First-principles data

We ran r2SCAN meta-GGA on an O atom (bonded to 1 In and 2 Ga; 2.99 Å from the defect) at an O vacancy holding one H (charge -1; as H on metal; the missing O was bonded to 1 In and 2 Ga; nearest metals Ga at 1.8 Å, In at 2.4 Å, Ga at 2.8 Å, In at 3.4 Å and Ga at 3.5 Å) in amorphous indium gallium zinc oxide with an atomic ratio of In:Ga:Zn = 3:2:1 (remark: such values missed their lab check; a learned potential made the glass; it may ionize in a larger cell; metals trap two of the electrons, and in HSE06 such forms are almost never as stable as charge +1) and found that its ¹⁷O QCC (C_Q) is -4.66 MHz and its electric field gradient asymmetry parameter is 0.84. When an O atom (bonded to 4 Zn; 3.56 Å from the defect) at interstitial H (charge -1; as a hydroxyl; nearest metals Zn at 2.3 Å, Zn at 2.5 Å, Zn at 2.5 Å, Zn at 2.5 Å and In at 2.8 Å) in amorphous In-Zn oxide (In:Zn = 1:5) is calculated with r2SCAN meta-GGA (remark: such values missed their lab check; a learned potential made the glass; it may ionize in a larger cell; metals trap two of the electrons, and in HSE06 such forms are almost never as stable as charge +1; includes a lasting rearrangement of the glass), the ¹⁷O QCC (C_Q) is 2.70 MHz and the electric field gradient asymmetry parameter is 0.41. When an O atom (bonded to 2 In and 2 Zn; 3.99 Å from the defect) at an O vacancy (charge +2; the missing O was bonded to 3 In and 1 Zn; nearest metals Zn at 2.1 Å, In at 2.4 Å, In at 2.5 Å, In at 2.6 Å and In at 3.1 Å) in amorphous In-Zn oxide (In:Zn = 5:1) is calculated with r2SCAN meta-GGA (remark: such values missed their lab check; a learned potential made the glass), the ¹⁷O QCC (C_Q) is 1.34 MHz and the electric field gradient asymmetry parameter is 0.86. When an O atom (bonded to 2 In, 1 Ga and 1 Zn; 2.74 Å from the defect) at interstitial H (charge -1; as a hydroxyl; nearest metals Ga at 2.5 Å, In at 2.6 Å, In at 2.7 Å, Zn at 2.8 Å and In at 2.8 Å) in amorphous indium gallium zinc oxide with an atomic ratio of In:Ga:Zn = 3:1:1 is calculated with r2SCAN meta-GGA (remark: such values missed their lab check; a learned potential made the glass; it may ionize in a larger cell; metals trap two of the electrons, and in HSE06 such forms are almost never as stable as charge +1), the ¹⁷O QCC (C_Q) is -2.31 MHz and the electric field gradient asymmetry parameter is 0.84. We ran HSE06 on r²SCAN geometries on an O atom (bonded to 2 Ga and 1 Zn; 3.50 Å from the defect) at an O vacancy with one H 3.5 Å away (charge -1; as H on metal; the missing O was bonded to 2 Ga and 1 Zn; the metals nearest to the vacant site are Ga at 1.3 Å, Ga at 1.8 Å, Zn at 2.1 Å, Ga at 3.2 Å and Ga at 3.5 Å) in gallium zinc oxide (amorphous, 2 Ga per 1 Zn) (remark: such values missed their lab check; a learned potential made the glass; metals trap two of the electrons) and found that its ¹⁷O QCC (C_Q) is 3.16 MHz. We ran LAK on r²SCAN geometries on an O atom (bonded to 4 In; 3.01 Å from the defect) at an O vacancy with one H 3.3 Å away (charge -1; as H on metal; the missing O was bonded to 3 In; the metals nearest to the vacant site are In at 1.4 Å, In at 1.9 Å, In at 2.3 Å, In at 3.1 Å and In at 3.8 Å) in glassy In$_{2}$O$_{3}$ (remark: such values missed their lab check; a learned potential made the glass; metals trap two of the electrons, and in HSE06 such forms are almost never as stable as charge +1) and found that its ¹⁷O QCC (C_Q) is -1.02 MHz. When an O atom (bonded to 3 In; 3.10 Å from the defect) at an O vacancy (charge 0; the missing O was bonded to 3 In and 1 Zn; nearest metals In at 1.6 Å, In at 2.1 Å, In at 2.4 Å, Zn at 2.7 Å and In at 3.7 Å) in indium zinc oxide (amorphous, 2 In per 1 Zn) is calculated with HSE06 on r²SCAN geometries (remark: such values missed their lab check; a learned potential made the glass; it may ionize in a larger cell), the ¹⁷O QCC (C_Q) is 4.09 MHz. When an O atom (bonded to 2 Ga and 1 Zn; 3.45 Å from the defect) at an O vacancy (charge 0; the missing O was bonded to 2 In, 1 Ga and 1 Zn; nearest metals In at 1.7 Å, Zn at 1.9 Å, Ga at 2.1 Å, In at 2.7 Å and Zn at 3.7 Å) in amorphous In-Ga-Zn oxide (In:Ga:Zn = 2:1:3) is calculated with LAK on r²SCAN geometries (remark: such values missed their lab check; a learned potential made the glass), the ¹⁷O QCC (C_Q) is -3.75 MHz. We ran r2SCAN meta-GGA on an O atom (bonded to 2 Ga and 1 Zn at 1.83 to 1.99 Å) in amorphous indium gallium zinc oxide with an atomic ratio of In:Ga:Zn = 2:3:1 (defect-free, quenched sample 5) (remark: such values missed their lab check; a learned potential made the glass) and found that its ¹⁷O QCC (C_Q) is -3.25 MHz and its electric field gradient asymmetry parameter is 0.74. We ran LAK on r²SCAN geometries on an O atom (bonded to 1 Ga and 2 Zn; 3.04 Å from the defect) at an O vacancy (charge 0; the missing O was bonded to 2 Ga and 2 Zn; nearest metals Ga at 1.5 Å, Zn at 1.5 Å, Ga at 1.9 Å, Zn at 2.9 Å and Ga at 3.5 Å) in gallium zinc oxide (amorphous, 1 Ga per 2 Zn) (remark: such values missed their lab check; a learned potential made the glass) and found that its ¹⁷O QCC (C_Q) is 3.00 MHz. When an O atom (bonded to 3 In and 1 Ga at 1.96 to 2.34 Å) in indium gallium oxide (amorphous, 2 In per 1 Ga) (defect-free, quenched sample 8) is calculated with HSE06 on r²SCAN geometries (remark: such values missed their lab check; a learned potential made the glass), the ¹⁷O QCC (C_Q) is 3.17 MHz. When an O atom (bonded to 1 Ga and 2 Zn at 1.81 to 1.94 Å) in amorphous indium gallium zinc oxide with an atomic ratio of In:Ga:Zn = 1:1:2 (defect-free, quenched sample 7) is calculated with r2SCAN meta-GGA (remark: such values missed their lab check; a learned potential made the glass), the ¹⁷O QCC (C_Q) is 4.83 MHz and the electric field gradient asymmetry parameter is 0.43.